compound	symmetry	case	theory	plasma energy of the free electrons [eV]
CuHg2Se	No. 166	-	r2SCAN+rVV10, from the optical spectrum	4.39
LiAcSb2Se	No. 8	wavelength: 1064, thickness: 10	r2SCAN+rVV10, from the optical spectrum	3.40
BaMgTa2O6	No. 225	-	r2SCAN, from the optical spectrum	5.03
SrPdGe3	I4mm	-	r2SCAN, from the optical spectrum	5.26
Sr2PdSiC6	No. 187	wavelength: 633, thickness: 10	PBEsol, from the optical spectrum	3.82
Y2C electride	No. 166	-	r2SCAN+rVV10, from the optical spectrum	2.50
ScMg2Al	No. 123	-	r2SCAN, from the optical spectrum	4.98
half-Heusler MgNiSb	-	wavelength: 633, thickness: 200	PBEsol, from the optical spectrum	5.90
Mg2Ag2Al	No. 107	-	r2SCAN, from the optical spectrum	6.49
MgZr2S3	No. 164	-	r2SCAN, from the optical spectrum	4.55
Lu2Ni4SiP3	No. 99	-	r2SCAN, from the optical spectrum	4.46
YCI	No. 12	-	r2SCAN+rVV10, from the optical spectrum	2.86
BaPtBi	No. 198	wavelength: 633, thickness: 10	PBEsol, from the optical spectrum	1.18
LiIrO3	R3c	wavelength: 633, thickness: 200	PBEsol, from the optical spectrum	3.02
Mg2CdZn3	No. 194	-	r2SCAN, from the optical spectrum	5.51
Y5Ru2Ge	I4/mcm	wavelength: 633, thickness: 10	PBEsol, from the optical spectrum	2.44
Nb3V4Pd	No. 229	wavelength: 633, thickness: 10	r2SCAN, from the optical spectrum	5.46
PbNbS2	P63/mmc	-	r2SCAN+rVV10, from the optical spectrum	4.39
BaTl6	No. 166	-	r2SCAN, from the optical spectrum	5.53
SrAu4Zn	Cmmm	-	r2SCAN+rVV10, from the optical spectrum	6.37
B2 ScCu	-	-	r2SCAN, from the optical spectrum	5.55
NaHg2	No. 191	-	r2SCAN, from the optical spectrum	6.48
NaCu2S2	No. 166	-	r2SCAN, from the optical spectrum	3.82
Cu3NiS8	No. 148	-	r2SCAN, from the optical spectrum	3.80
Na7InS3	No. 164	-	r2SCAN+rVV10, from the optical spectrum	2.06
BaPdAl3	No. 107	wavelength: 633, thickness: 10	PBEsol, from the optical spectrum	4.75
RbTa2O2Cl4	No. 25	-	r2SCAN+rVV10, from the optical spectrum	2.41
LiMg2Sn	No. 139	-	r2SCAN, from the optical spectrum	4.22
C15 HfZn2	-	-	r2SCAN, from the optical spectrum	4.32
LiRhAl2	Fm-3m	-	r2SCAN, from the optical spectrum	7.35
HgTaS2	P-6m2	-	r2SCAN, from the optical spectrum	3.22
YAu2Si2	No. 139	wavelength: 633, thickness: 10	PBE, from the optical spectrum	4.92